Calculations on wurtzite GaN with Ca on 25% of the cation sites and Si on 25% of the cation sites (stress-free, one quasi-random Ga24Ca12Si12N48 cell, uniform polarization reversal through the layered hexagonal structure) with PBEsol (remark: not checked against measurements) yield a polarization switching barrier of 328.4 meV per formula unit, an energy of the switched state referenced to the as-built state, dopants staying on the same sites of 3.2 meV per formula unit and a spontaneous polarization P_s (half the switched charge along c) of 121.0 μC/cm².